First-principles data

HSE06-D3(BJ)//r2SCAN+rVV10 with a CCSD(T) cluster correction run on a-SiO2 with 4.1 F atoms/nm², etch step (*O)2SiF2 + H2O(g) → (*O)SiF2(OH) + *OH (H2O breaking the Si-O back bond; once the site has reacted with 1 HF), attack on the 1.60 Å bond of the Si with pre-reaction bonds to F (1.56, 1.57 Å) and O (1.60, 1.60 Å), in a cell of 1.45 nm² (remark: not checked against measurements; one patch of a glass that a learned potential made; one site of one small amorphous model; the surface is metastable, as it has a lower form) finished: E_ads of the reactant (negative if bound) = -0.40 eV, ΔE_rxn from isolated reactants to product = -0.30 eV
HSE06-D3(BJ)//r2SCAN+rVV10 run on (0001) surface of α-Al2O3, hydroxylated with 15.3 bridging OH per nm², reaction O-H* + SnCl4 → O-SnCl3* + HCl (first ligand exchange), computational cell spanning 1.37 nm^2 (remark: not checked against measurements) finished: E_ads before reaction (negative = bound) = -1.50 eV, reaction energy from separated reactants to separated products = -0.76 eV, reaction energy ΔE at the best site sampled, with reactants and products at infinite separation = -1.22 eV, energy of the adsorbed products relative to the separated reactants, prior to desorption = -1.20 eV, gaseous product desorption energy = 0.44 eV